| compound | symmetry | theory | result |
|---|---|---|---|
| La₂CdO₂S₂ | P4₂/nmc | r2SCAN shifted to the HSE06 gap | refractive index at 589 nm (across c) 2.40; refractive index at 589 nm (along c) 2.36 |
| Sc₂TiTe₄ | C2/m | r2SCAN+rVV10 shifted to the HSE06 gap | refractive index at 589 nm (at 17° from a) 2.94; refractive index at 589 nm (at 13° from b) 3.27; refractive index at 589 nm (at 19° from c) 3.44 |
| RbCuRuCl₆ | C2 | r2SCAN+rVV10 shifted to the HSE06 gap | refractive index at 589 nm (along b) 0.70; refractive index at 589 nm (along a) 0.42; refractive index at 589 nm (perpendicular to the ab plane) 1.85 |
| rubidium bismuth molybdate (RbBiMo₂O₈) | P2₁/c | r2SCAN shifted to the HSE06 gap with spin–orbit coupling | refractive index at 589 nm (along b) 2.18; refractive index at 589 nm (at 7° from a) 2.25; refractive index at 589 nm (nearly perpendicular to the ab plane) 2.27 |
| Ra₂Ca₂P₂O | I4/mmm | r2SCAN+rVV10 shifted to the HSE06 gap | refractive index at 589 nm (across c) 2.89; refractive index at 589 nm (along c) 2.86 |
| GdMg₂MnH₈ | P3̄m1 | r2SCAN shifted to the HSE06 gap | refractive index at 589 nm (across c) 2.50; refractive index at 589 nm (along c) 2.79 |
| YAuSnS₃ | Cmcm | r2SCAN shifted to the HSE06 gap | refractive index at 589 nm (along a) 3.79; refractive index at 589 nm (along b) 4.25; refractive index at 589 nm (along c) 3.74 |
| Rb2PaTaO6 | P4mm | r2SCAN shifted to the HSE06 gap | refractive index at 589 nm (across c) 2.02; refractive index at 589 nm (along c) 2.00 |